{"formula": "orthorhombic CaZnNI", "sg": "Pnma", "xc": "DFT-r2SCAN", "volume [Å³ per atom]": 25.1}
{"formula": "SrCd2Br3Cl3", "sg": "P31m", "xc": "the Bethe-Salpeter equation (on r2SCAN's bands)", "binding energy of the lowest singlet exciton by the Bethe-Salpeter equation [eV]": 0.601, "height of the first bright exciton above the lowest singlet [meV]": 0.000, "total oscillator strength of the first bright exciton [per nm³]": 1.49, "best-polarised oscillator strength of the first bright exciton [per nm³]": 2.2, "height of the lowest singlet exciton above the lowest triplet [meV]": 161.1}
{"formula": "trigonal Ba₈Pt₃As", "sg": "P-3m1", "xc": "DFT-PBEsol", "energy of formation [eV per atom]": -0.63}
{"formula": "Ti2O3S", "sg": "C2", "xc": "DFT-PBEsol", "calculated band gap [eV]": 0.48}
{"formula": "monoclinic PbLa₂S₄", "sg": "Cc", "xc": "r2SCAN+rVV10", "static permittivity": 41.7}
{"formula": "BaIr2BP", "sg": "P4/nmm", "xc": "DFT-r2SCAN", "resistivity at 300 K of a square wire 8 nm wide in r2SCAN [μΩ cm]": 60.0}
{"formula": "Na3Mg2TaO6", "sg": "C2/m", "xc": "DFT-r2SCAN", "net moment [μB per atom]": 0.00}
{"formula": "LuYAu2", "sg": "Fm-3m", "xc": "DFT-r2SCAN", "logarithmic mean energy of the phonons that couple in r2SCAN [meV]": 6.0, "London penetration depth without defects in r2SCAN [nm]": 44, "coherence length without defects in r2SCAN [nm]": 915, "product of λ and the phonons' mean square energy [meV²]": 38}
{"formula": "PtCuBe2", "sg": "P4/mmm", "xc": "DFT-PBEsol", "density [g/cm³]": 10.95, "states at Fermi level [per eV per atom]": 0.31}
{"formula": "orthorhombic CuHS", "sg": "Pnma", "xc": "DFT-HSE06", "calculated band gap [eV]": 1.93}
{"formula": "monoclinic KPH₂Se₂", "sg": "C2/c", "xc": "r2SCAN+rVV10", "volume [Å³ per atom]": 25.1}
{"formula": "orthorhombic NaAgBr₂", "sg": "Pmmn", "xc": "DFT-r2SCAN", "energy of formation [eV per atom]": -1.08}
{"formula": "Li3(OH)2I", "sg": "Pmmn", "xc": "r2SCAN+D4", "density-of-states mass of the electrons [mₑ]": 0.49, "electrons' least distance to the next band, among the states near their edge [eV]": 1.00, "electron mass in the lightest direction [mₑ]": 0.40, "electron mass in the heaviest direction [mₑ]": 0.56, "electrons' distance to the next band at their edge [eV]": 1.14, "density-of-states mass of the holes [mₑ]": 3.59}
{"formula": "UMoO6", "sg": "R3", "xc": "r2SCAN+rVV10", "density [g/cm³]": 6.40, "energy above competing phases [meV/atom]": 102, "cohesive energy [eV/atom]": 6.21}
{"formula": "tetragonal RhPb₆", "sg": "P4/mmm", "xc": "DFT-r2SCAN", "calculated band gap [eV]": 0.00}
{"formula": "orthorhombic BiBrF₂", "sg": "Aem2", "xc": "HSE06 with spin-orbit coupling", "share of the conduction edge's spins on one axis in HSE06 [%]": 100, "spin splitting at the conduction edge in HSE06 [meV]": 295, "band gap with spin-orbit coupling in HSE06 [eV]": 2.20, "share of the valence edge's spins on one axis in HSE06 [%]": 100, "spin splitting at the valence edge in HSE06 [meV]": 2, "Rashba coefficient of the conduction edge in HSE06 [eV Å]": 0.96}